Computed values

When the gas-phase protolysis Pt(MeCp)(CH3)2(NH2) + NH3 → Pt(MeCp)(CH3)(NH2)2 + CH4 is calculated with ωB97X-D3(BJ), the distance between the newly bonded Pt and N atoms in the first product is 2.02 Å, the Mayer bond index for the Pt-N bond formed in the first product is 0.88, the Hirshfeld charge of Pt in the first product is 0.56 e, the H-C bond length in the second product (bond formed by the reaction) is 1.10 Å and the MBO of the newly formed H–C bond in product 2 is 1.00.